DFT results

At the PBEsol level, FeCo3B4 (Cm) shows an average of the 7 shortest interatomic distances from the Co site of 2.094 Å.